Simulation summary

C interstitial at the Σ3 (112)[1-10] symmetric tilt grain boundary of CsCl-type NiAl, solute coverage 1.24 atoms/nm² by DFT (PBEsol) (remark: not checked against measurements) → segregation energy from the same sort of site in bulk NiAl (negative if bound) (most stable site) -1.16 eV